DFT results

Compound  Space group  Functional  Volume [Å³ per atom]
Ca3In2Al  Cmmm, #65  hybrid DFT (HSE06)  27.7